{"compound": "the reaction CH3C(C)(CH3)NH2* → CH3C(C)CH3* + NH2* on Ru(0001)", "method": "harmonic transition-state theory on rev-vdW-DF2", "remark": "this method missed its lab check on barriers", "lg(k_fwd/s⁻¹) at 200 °C": 4.0, "lg(k_fwd/s⁻¹) at 300 °C": 5.6, "lg(k_fwd/s⁻¹) at 400 °C": 6.8, "300 °C reverse rate constant per site at unit coverages, log10(k/s⁻¹)": 0.8}
{"compound": "the reaction CCHNHC* → CCHNC* + H* on Ni(111)", "method": "harmonic transition-state theory on r2SCAN+rVV10//rev-vdW-DF2", "remark": "the same calculation in rev-vdW-DF2 missed its lab check on barriers", "lg(k_fwd/s⁻¹) at 200 °C": 0.3, "lg(k_fwd/s⁻¹) at 300 °C": 2.5, "lg(k_fwd/s⁻¹) at 400 °C": 4.1, "300 °C reverse rate constant per site at unit coverages, log10(k/s⁻¹)": 1.7}
{"compound": "elementary step NH₃* + O* → NH₂* + OH* on Co/Si-terminated CoSi₂(110)", "method": "harmonic transition-state theory on RPBE//rev-vdW-DF2", "remark": "the saddle has no imaginary mode on a rigid slab", "log10 of the forward rate constant in s⁻¹ at 200 °C, per site at unit coverages": 2.8, "log10 of the forward rate constant in s⁻¹ at 300 °C, per site at unit coverages": 4.4, "log10 of the forward rate constant in s⁻¹ at 400 °C, per site at unit coverages": 5.6, "300 °C reverse rate constant per site at unit coverages, log10(k/s⁻¹)": 8.5}
{"compound": "*Al(CH₃CH(CH₂)CH₃)3Cl → *Al(CH₃CH(CH₂)CH₃)2Cl + *CH₃CH(CH₂)CH₃ on Al₃Ta(110) (Al-terminated)", "method": "harmonic transition-state theory on optB88-vdW//rev-vdW-DF2", "remark": "the same calculation in rev-vdW-DF2 missed its lab check on barriers; an earlier saddle may be higher; only an estimate, as no saddle converged; further bonds break past the saddle", "lg(k_fwd/s⁻¹) at 200 °C": 8.3, "lg(k_fwd/s⁻¹) at 300 °C": 9.1, "lg(k_fwd/s⁻¹) at 400 °C": 9.7}
{"compound": "reaction Ti(HN(CH3)2)Cp(NH)* → TiCp(NH)* + HN(CH3)2* on N/Ti-terminated TiN(100)", "method": "harmonic transition-state theory on optB88-vdW//rev-vdW-DF2", "remark": "the same calculation in rev-vdW-DF2 missed its lab check on barriers; no saddle, as the path falls straight to the products", "lg(k_fwd/s⁻¹) at 200 °C": 10.6, "lg(k_fwd/s⁻¹) at 300 °C": 11.2, "lg(k_fwd/s⁻¹) at 400 °C": 11.5, "300 °C reverse rate constant per site at unit coverages, log10(k/s⁻¹)": 9.1}
{"compound": "reaction CH₃* + O* → CH₂* + OH* on the Cu(111) surface", "method": "harmonic transition-state theory on rev-vdW-DF2", "remark": "this method missed its lab check on barriers", "log10 of the forward rate constant in s⁻¹ at 200 °C, per site at unit coverages": 2.2, "log10 of the forward rate constant in s⁻¹ at 300 °C, per site at unit coverages": 4.1, "log10 of the forward rate constant in s⁻¹ at 400 °C, per site at unit coverages": 5.4, "300 °C reverse rate constant per site at unit coverages, log10(k/s⁻¹)": 5.4}
{"compound": "reaction NiCp(NO)* → Ni(Cp)* + NO* on Si-terminated NiSi2(111)", "method": "harmonic transition-state theory on r2SCAN+rVV10//rev-vdW-DF2", "remark": "the same calculation in rev-vdW-DF2 missed its lab check on barriers", "lg(k_fwd/s⁻¹) at 200 °C": 8.0, "lg(k_fwd/s⁻¹) at 300 °C": 9.0, "lg(k_fwd/s⁻¹) at 400 °C": 9.6, "log10 of the fraction of gas-phase collisions with the surface that lead to reaction at 300 °C": 0.0}
{"compound": "RhCl₂* → RhCl* + Cl* on Rh(111)", "method": "harmonic transition-state theory on r2SCAN+rVV10//rev-vdW-DF2", "remark": "the same calculation in rev-vdW-DF2 missed its lab check on barriers; the slab's lower magnetic state isn't used", "lg(k_fwd/s⁻¹) at 200 °C": 9.2, "lg(k_fwd/s⁻¹) at 300 °C": 9.8, "lg(k_fwd/s⁻¹) at 400 °C": 10.2, "300 °C reverse rate constant per site at unit coverages, log10(k/s⁻¹)": 11.3}
{"compound": "dissociation of an adsorbed C6 chain into CCCC* and C2* on the Si-terminated TaSi₂(10-12) surface", "system": "chain-C6: a chain of bare carbon atoms", "method": "harmonic transition-state theory on RPBE//rev-vdW-DF2", "lg(k_fwd/s⁻¹) at 200 °C": 0.1, "lg(k_fwd/s⁻¹) at 300 °C": 2.5, "lg(k_fwd/s⁻¹) at 400 °C": 4.2, "300 °C reverse rate constant per site at unit coverages, log10(k/s⁻¹)": 2.2}
{"compound": "CH₃C(O)O* → CH₂C(O)O* + H* on Ir(111) already carrying 9.7 × 10¹⁴ O adatoms/cm²", "system": "1.03 nm² cell", "method": "harmonic transition-state theory on rev-vdW-DF2", "remark": "this method missed its lab check on clean surfaces' barriers; the layer rearranges into a higher form than its reference, and a lower one may exist; the barrier may be too high, as the path starts above the reactants' lowest state; the search may have missed a lower arrangement of the layer", "lg(k_fwd/s⁻¹) at 200 °C": -7.8, "lg(k_fwd/s⁻¹) at 300 °C": -4.4, "lg(k_fwd/s⁻¹) at 400 °C": -2.0, "300 °C reverse rate constant per site at unit coverages, log10(k/s⁻¹)": 7.2}
{"compound": "reaction iPr-amd* → CH3CH(CH3)NC(CH3)NC(CH3)CH3* + H* on Ni-terminated δ-Ni2Si(100) (axes b < a < c)", "system": "iPr-amd: N,N'-diisopropylacetamidinate", "method": "harmonic transition-state theory on r2SCAN+rVV10//rev-vdW-DF2", "remark": "the same calculation in rev-vdW-DF2 missed its lab check on barriers", "lg(k_fwd/s⁻¹) at 200 °C": 6.1, "lg(k_fwd/s⁻¹) at 300 °C": 7.4, "lg(k_fwd/s⁻¹) at 400 °C": 8.3, "300 °C reverse rate constant per site at unit coverages, log10(k/s⁻¹)": 6.5}
{"compound": "reaction CH₂CCCCH₂* → CH₂CC* + CH₂C* on Ru/Si-terminated CsCl-type RuSi(110)", "method": "harmonic transition-state theory on rev-vdW-DF2", "remark": "this method missed its lab check on barriers", "lg(k_fwd/s⁻¹) at 200 °C": 5.4, "lg(k_fwd/s⁻¹) at 300 °C": 6.8, "lg(k_fwd/s⁻¹) at 400 °C": 7.9, "300 °C reverse rate constant per site at unit coverages, log10(k/s⁻¹)": 4.2, "log10 of the fraction of gas-phase collisions with the surface that lead to reaction at 300 °C": 0.0}
{"compound": "C₂H₅* dissociation into CH₃* and CH₂* on Mo(110)", "method": "harmonic transition-state theory on rev-vdW-DF2", "remark": "this method missed its lab check on barriers", "lg(k_fwd/s⁻¹) at 200 °C": 1.6, "lg(k_fwd/s⁻¹) at 300 °C": 3.8, "lg(k_fwd/s⁻¹) at 400 °C": 5.4, "300 °C reverse rate constant per site at unit coverages, log10(k/s⁻¹)": -1.7}
{"compound": "the reaction HN(CH3)2* → N(CH3)2* + H* on Si-terminated PtSi(011) (axes b < a < c)", "method": "harmonic transition-state theory on rev-vdW-DF2", "remark": "this method missed its lab check on barriers", "lg(k_fwd/s⁻¹) at 200 °C": 5.3, "lg(k_fwd/s⁻¹) at 300 °C": 6.7, "lg(k_fwd/s⁻¹) at 400 °C": 7.7, "300 °C reverse rate constant per site at unit coverages, log10(k/s⁻¹)": 1.2, "log10 of the fraction of gas-phase collisions with the surface that lead to reaction at 300 °C": 0.0}
{"compound": "elementary step Al(CH₃)₃Cl* + Ti(CH₃)Cl₂* → Ti(CH₃)₂Cl₂* + Al(CH₃)₂Cl* on the Al-terminated (110) surface of γ-TiAl", "method": "harmonic transition-state theory on RPBE//rev-vdW-DF2", "remark": "may include the slab's own magnetism; the saddle is only one stage's, and another may be higher; DFT didn't follow the whole path", "log10 of the forward rate constant in s⁻¹ at 200 °C, per site at unit coverages": 7.8, "log10 of the forward rate constant in s⁻¹ at 300 °C, per site at unit coverages": 8.6, "log10 of the forward rate constant in s⁻¹ at 400 °C, per site at unit coverages": 9.2}
{"compound": "surface reaction Al(CH₃)₂Cl_ads → Al(CH₃)₂_ads + Cl_ads on NiAl(110), Al/Ni termination", "method": "harmonic transition-state theory on RPBE//rev-vdW-DF2", "remark": "the saddle has no imaginary mode on a rigid slab", "lg(k_fwd/s⁻¹) at 200 °C": 9.8, "lg(k_fwd/s⁻¹) at 300 °C": 10.4, "lg(k_fwd/s⁻¹) at 400 °C": 10.8, "300 °C reverse rate constant per site at unit coverages, log10(k/s⁻¹)": 11.6, "log10 of the fraction of gas-phase collisions with the surface that lead to reaction at 300 °C": -5.2}
{"compound": "the reaction Al(CH3CH(CH2)CH3)2(CH2CHCH2)* → Al(CH3CH(CH2)CH3)(CH2CHCH2)* + CH3CH(CH2)CH3* on Al/Co-terminated CoAl(110)", "method": "harmonic transition-state theory on RPBE//rev-vdW-DF2", "remark": "a bond is so stretched that an adsorbate may be little more than its pieces; the program warned about an electronic state", "lg(k_fwd/s⁻¹) at 200 °C": 6.9, "lg(k_fwd/s⁻¹) at 300 °C": 7.8, "lg(k_fwd/s⁻¹) at 400 °C": 8.4}
{"compound": "reaction AlH2(Cp)* → AlH(Cp)* + H* on Al/Ir-terminated IrAl(110)", "method": "harmonic transition-state theory on optB88-vdW//rev-vdW-DF2", "remark": "the same calculation in rev-vdW-DF2 missed its lab check on barriers; a bond is so stretched that an adsorbate may be little more than its pieces; the saddle has no imaginary mode on a rigid slab", "lg(k_fwd/s⁻¹) at 200 °C": 10.7, "lg(k_fwd/s⁻¹) at 300 °C": 11.1, "lg(k_fwd/s⁻¹) at 400 °C": 11.4}
{"compound": "reaction AlH2(acac)* → AlH(acac)* + H* on Al-terminated θ-CuAl2(001)", "system": "acac: acetylacetonate", "method": "harmonic transition-state theory on optB88-vdW//rev-vdW-DF2", "remark": "the same calculation in rev-vdW-DF2 missed its lab check on barriers; the surface itself rearranges", "lg(k_fwd/s⁻¹) at 200 °C": 4.8, "lg(k_fwd/s⁻¹) at 300 °C": 6.3, "lg(k_fwd/s⁻¹) at 400 °C": 7.3, "300 °C reverse rate constant per site at unit coverages, log10(k/s⁻¹)": 6.7}
{"compound": "surface reaction SiF₃I_ads → SiF₃_ads + I_ads on CoSi(100), Co/Si termination", "method": "harmonic transition-state theory on optB88-vdW//rev-vdW-DF2", "remark": "the same calculation in rev-vdW-DF2 missed its lab check on barriers", "lg(k_fwd/s⁻¹) at 200 °C": 10.1, "lg(k_fwd/s⁻¹) at 300 °C": 10.5, "lg(k_fwd/s⁻¹) at 400 °C": 10.8, "300 °C reverse rate constant per site at unit coverages, log10(k/s⁻¹)": -1.1, "log10 of the fraction of gas-phase collisions with the surface that lead to reaction at 300 °C": -0.1}
{"compound": "dissociation step *cyclo[C(CH₂CH₃)(SiH₂)CHCHCHCH] → *C5H4Et + *SiH₂ on IrSi(011) (Si-terminated, axes b < a < c)", "method": "harmonic transition-state theory on r2SCAN+rVV10//rev-vdW-DF2", "remark": "the same calculation in rev-vdW-DF2 missed its lab check on barriers", "lg(k_fwd/s⁻¹) at 200 °C": 1.9, "lg(k_fwd/s⁻¹) at 300 °C": 4.0, "lg(k_fwd/s⁻¹) at 400 °C": 5.4, "300 °C reverse rate constant per site at unit coverages, log10(k/s⁻¹)": 3.4}
{"compound": "surface step MoCl₂* + H* ⟶ MoCl* + HCl* on Mo₅Si₃(110) terminated by Si", "method": "harmonic transition-state theory on RPBE//rev-vdW-DF2", "remark": "only an estimate, as no saddle converged", "log10 of the forward rate constant in s⁻¹ at 200 °C, per site at unit coverages": -1.0, "log10 of the forward rate constant in s⁻¹ at 300 °C, per site at unit coverages": 2.0, "log10 of the forward rate constant in s⁻¹ at 400 °C, per site at unit coverages": 4.1, "300 °C reverse rate constant per site at unit coverages, log10(k/s⁻¹)": 12.1}
{"compound": "*RuF₂ → *RuF + *F on RuAl(100) (Al-terminated)", "method": "harmonic transition-state theory on RPBE//rev-vdW-DF2", "remark": "the barrier may be too low, as DFT didn't follow the whole path; an earlier saddle may be higher", "lg(k_fwd/s⁻¹) at 200 °C": 12.4, "lg(k_fwd/s⁻¹) at 300 °C": 12.6, "lg(k_fwd/s⁻¹) at 400 °C": 12.7, "300 °C reverse rate constant per site at unit coverages, log10(k/s⁻¹)": 5.6}
{"compound": "the reaction iPr-amd* → CH3CH(CH3)NC(CH2)NCH(CH3)CH3* + H* on Ni/Si-terminated NiSi(111)", "system": "iPr-amd: N,N'-diisopropylacetamidinate", "method": "harmonic transition-state theory on RPBE//rev-vdW-DF2", "lg(k_fwd/s⁻¹) at 200 °C": 1.8, "lg(k_fwd/s⁻¹) at 300 °C": 3.8, "lg(k_fwd/s⁻¹) at 400 °C": 5.3, "300 °C reverse rate constant per site at unit coverages, log10(k/s⁻¹)": 4.3}